Computed values

MgCl2(10-14) surface, ligand transfer Cl* + SiI(CH3)3 → I* + SiCl(CH3)3, which hands I to a top Mg atom (originally bonded to 5 Cl), 1.56 nm² surface cell
functional: r2SCAN+rVV10
r(I-Mg) at the TS, bond formed: 2.75 Å
r(Si-Cl) at the TS, bond formed: 2.58 Å
interatomic Si-I distance in the activated complex (bond cleaved by the reaction): 3.19 Å
interatomic Cl-Mg distance in the activated complex (bond cleaved by the reaction): 2.59 Å
lower-bound estimate of the imaginary harmonic frequency at the transition state: 116 1/cm